With PBE+D3(BJ), we obtain for a sheet of 1T-TiSe2 (space group P-3m1) (4 layers) an energy of cleavage of 0.6 J/m^2. In experiments on MoS2 (P63/mmc), the electron affinity is 4 eV. Calculations on a sheet of 3R-MoS2 (2 layers) with HSE06@PBE (remark: doubtful) yield an electron affinity of 3.8 eV. Calculations on monoclinic ordered W0.5Mo0.5SSe (space group Cm) with PBE+D3(BJ) yield a volume of 19 A^3/atom. With DFT (PBE), we obtain for the (100) face of umangite (Cu3Se2) (9.4 Å film) (remark: doubtful: it includes the strain energy of another functional's geometry) a specific surface energy of 1.1 J/m^2. Calculations on the (010) surface of Ta2O5 (space group Cmmm) (6.5 Å film) with HSE06@PBE yield a valence band maximum below the vacuum level of 6.8 eV. Calculations on As substituting for S in a sheet of Al4Te2SeS (1 in 4) with DFT (PBEsol) (remark: doubtful) yield a ΔE_sub of 1.9 eV. With PBE+D3(BJ), we obtain for neutral N in an interstitial position in gray selenium (Se) (27-atom cell) a maximum host-atom displacement Δr_max of 0.452 angstrom. With AM05, we obtain for a sheet of Ge2Sc2S5 (space group P-3m1) (2 layers) an electron affinity of 5.0 eV. Calculations on Nb substituting for W in 2H-WS2 (space group P63/mmc) (1 in 8) with r²SCAN+D3(BJ) yield a unit-cell edge length a of 3.196 angstrom, a cell length c of 12.23 angstrom, a mean dopant–neighbour distance over the 6 closest atoms of 2.436 angstrom and a ΔV/V (per-atom volumes) of 0.368 %. With DFT (PBEsol), we obtain for substitutional Ni on the Li site (6-fold site) in alpha-Li3N (1 in 24) a unit-cell edge length a of 3.573 angstrom, a cell length c of 3.859 angstrom, a mean dopant–neighbour distance over the 6 closest atoms of 2.106 angstrom and a ΔV/V (per-atom volumes) of -1.690 %. With PET-MAD-S 1.6 (machine-learned potential), we obtain for the (11-20) surface of silver subfluoride (Ag2F) (space group P-3m1) (6.1 Å film) a specific surface energy of 0.8 J/m^2. Calculations on orthorhombic W2RuZr3Si3 (space group Amm2) with DFT-LDA (remark: doubtful: it includes the strain energy of another functional's geometry) yield an E_form of -0.7 eV atom⁻¹. With DFT (PBE), we obtain for the (110) face of L10 ZnNi (space group P4/mmm) (5.8 Å film) a D(E) averaged from about 0.2 eV below to about 0.2 eV above EF of 0.453 states/eV per atom. Calculations on the (11-20) face of trigonal SnGeSi4 (space group P3m1) (8.1 Å film, hydrogen-capped) with SCAN yield a valence band maximum below the vacuum level of 4.8 eV. Calculations on substitutional In on the Cd site (next to 3 S and 1 Te) in trigonal ordered CdS0.5Te0.5 (space group P3m1) (under +3% of biaxial strain in the (0001) plane (on the ordered crystal's own axes), 1 in 18) with rev-vdW-DF2 (remark: doubtful) yield a calculated width of the largest electronic gap close to EF of 0.298 eV. Calculations on a neutral W vacancy (next to 5 Se and 1 Te) in monoclinic WSeTe (space group Pm) (24-atom cell, from the pure elements) with optB88-vdW (remark: doubtful: it includes the strain energy of another functional's geometry) yield an E_form of 3.3 eV. With DFT (PBE), we obtain for a (001) film of AlAs (about 8 Å thick, with In for the outermost Al) a vacuum work function of 4.3 eV. With r²SCAN+D4, we obtain for the (001) face of cubic CsI (space group Fm-3m) (7.8 Å film) (remark: doubtful: it includes the strain energy of another functional's geometry) a specific surface energy of 0.1 J/m^2. Calculations on a neutral S vacancy (site 1 of 3) in trigonal ordered SnS1.5Se0.5 (space group P3m1) (24-atom cell) with HSE06@PBE yield a calculated width of the largest electronic gap close to EF of 1.040 eV and a calculated energy of the lowest unoccupied state relative to the highest occupied state of 1.040 eV. With rev-vdW-DF2, we obtain for a sheet of YCl (space group R-3m) (1 layer) an energy of cleavage of 0.2 J/m^2. Calculations on the (11-20) face of hexagonal Nb3TiC2N2 (space group P-6m2) (4.6 Å film) with WC yield a D(E) averaged from about 0.2 eV below to about 0.2 eV above EF of 0.822 states/eV per atom. With DFT (r2SCAN), we obtain for substitutional W on the Co site in C15 Co2Zr (space group Fd-3m) (1 in 16) a unit-cell edge length a of 6.901 angstrom, a mean dopant–neighbour distance over the 6 closest atoms of 2.437 angstrom and a ΔV/V (per-atom volumes) of 2.756 %. With rev-vdW-DF2, we obtain for substitutional Bi on the Sn site in orthorhombic ordered Sn0.5Ge0.5O2 (space group Pmn2_1) (1 in 4) (remark: doubtful) a net spin magnetisation per cell of 0.124 μ_B and a maximum atom-resolved spin moment of 0.027 μ_B. Calculations on the (001) face of rock-salt InN (7.0 Å film) with DFT (PBEsol) yield a specific surface energy of 0.9 J/m^2. With DFT (r2SCAN), we obtain for the (110) face of tetragonal ordered Zn0.5Cd0.5O (space group P4/mmm) (9.0 Å film) a specific surface energy of 0.6 J/m^2. With PBE+D3(BJ), we obtain for As substituting for S (site 3 of 3) in HfZrS3Te (space group P3m1) (3.7% As) a D(E) averaged from about 0.4 eV below to about 0.4 eV above EF of 0.171 states/eV per atom. Calculations on tetragonal YSi2TaO8 (space group I-4m2) with HSE06@PBE yield a calculated width of the largest electronic gap close to EF of 5.479 eV and a calculated energy of the lowest unoccupied state relative to the highest occupied state of 5.479 eV. With PBE+D3(BJ), we obtain for a sheet of monoclinic ordered W0.5Mo0.5Se2 (space group C2/m) (1 layer) (remark: doubtful) an average electron effective mass of 0.68 m0. Calculations on a sheet of trigonal ScGe2SbS5 (space group P3m1) (2 layers) with hybrid DFT (HSE06) (remark: doubtful: the step to a band edge, which was taken from another method's bands, may not hold here) yield a vacuum work function of 6.7 eV. Calculations on cubic Sn4GeC3 (space group P-43m) with PET-OMAD-S (machine-learned potential) yield an incompressibility of 99 GPa. Calculations on a (110) film of AgLi (about 11 Å thick) with DFT (PBE) yield a unit-cell edge length a of 3.174 angstrom, a lattice constant b of 4.489 angstrom, an average nearest-neighbor distance of 2.708 angstrom and an out-of-plane distance between the outermost atoms of 9.272 angstrom. Calculations on the (10-10) face of rhombohedral ordered Sc0.5In0.5N (space group R-3m) (5.6 Å film) with DFT (PBEsol) yield an average nearest-neighbor distance of 2.082 angstrom, a film thickness measured between the outermost atomic centers of 4.393 angstrom and a shortest interatomic distance of 1.991 angstrom.